{"formula": "rhombohedral molybdenum(VI) oxide (MoO3)", "sg": "R3c", "case": "gap: HSE06", "xc": "Meep, on r2SCAN+U with the gap of HSE06", "mask ΔBF between two pitches [nm]": 9.6, "contrast of the reticle's dense line/space pattern [%]": 93.8}
{"formula": "tetragonal SrCu2SiTe4", "sg": "I-42m", "xc": "r2SCAN+rVV10", "modulus of rigidity [GPa]": 8, "elastic modulus (E) [GPa]": 21}
{"formula": "LiGaSb4", "sg": "F222", "xc": "HSE06", "theoretical band gap E_g [eV]": 0.72}
{"formula": "trigonal LaNiSbO6", "sg": "P312", "case": "start: r²SCAN", "xc": "G₀W₀@r2SCAN", "minimum direct G0W0 band gap (r2SCAN starting point) [eV]": 2.91, "E_g,dir − E_g (G0W0 on r2SCAN) [eV]": 0.00}
{"formula": "NaCaSnBrCl4", "sg": "P21/c", "xc": "r2SCAN+rVV10", "bulk modulus [GPa]": 24}
{"formula": "Ta3WNi4B4", "sg": "Pmn21", "xc": "Meep, on r2SCAN", "contrast of the reticle's dense line/space pattern [%]": 96.0, "mask ΔBF between two pitches [nm]": 5.3}
{"formula": "orthorhombic HfTa6O12", "sg": "Imm2", "xc": "r2SCAN", "mass per unit volume [g cm⁻³]": 10.47, "decomposition energy (negative if stable) [meV atom⁻¹]": 42, "E_coh [eV/atom]": 7.49, "DOS at the Fermi level [per eV per atom]": 0.22}
{"formula": "LuCuCdZnTe4", "sg": "R3m", "xc": "r2SCAN+rVV10", "mass per unit volume [g cm⁻³]": 6.63, "decomposition energy (negative if stable) [meV atom⁻¹]": 44, "E_coh [eV/atom]": 3.43}
{"formula": "orthorhombic BeSiSb2", "sg": "Pmma", "xc": "TASK", "theoretical energy difference ΔE_g between the smallest direct and fundamental band gaps in TASK [eV]": 0.00}
{"formula": "orthorhombic MgAl3GeN5", "sg": "C222_1", "xc": "r2SCAN", "formation enthalpy [eV/atom]": -1.23}
{"formula": "ScSe2", "sg": "C2/m", "xc": "r2SCAN", "modulus of rigidity [GPa]": 30, "elastic modulus (E) [GPa]": 79}
{"formula": "hexagonal niobium disulphide (NbS2)", "sg": "P6_3mc", "expt.": "NbS2 (phase not stated): density 4.4 g/cm³", "xc": "rev-vdW-DF2", "mass per unit volume [g cm⁻³]": 4.49, "decomposition energy (negative if stable) [meV atom⁻¹]": 42, "DOS at the Fermi level [per eV per atom]": 0.61}
{"formula": "orthorhombic nickel dioxide (NiO2)", "sg": "Pnma", "case": "temperature: 300", "xc": "Boltzmann equation in r2SCAN+U", "r2SCAN+U BTE lattice thermal conductivity κ_lat at room temperature, averaged over x, y and z [W/m·K]": 78.63, "lattice thermal conductivity along the least conductive direction at room temperature (r2SCAN+U) [W/m·K]": 32.94, "κ_L,max/κ_L,min (r2SCAN+U, 300 K)": 4.4, "r2SCAN+U average phonon linewidth-to-frequency ratio at room temperature [%]": 0.3, "proportion of κ_lat due to intermode phonon tunnelling at room temperature (Boltzmann transport, r²SCAN+U) [%]": 0.29}
{"formula": "Ge2TeI2", "sg": "R-3m", "xc": "r2SCAN+D4", "volume [Å³ per atom]": 32.2}
{"formula": "Mg4ZrN4", "sg": "Cmcm", "case": "temperature: 300", "xc": "r2SCAN", "c-axis κ_lat at room temperature from first-principles Boltzmann transport (r²SCAN) [W/m·K]": 21.98}
{"formula": "hexagonal NaW3Te3", "sg": "P6_3/m", "xc": "r2SCAN+rVV10", "net magnetic moment μ [μB/atom]": 0.00}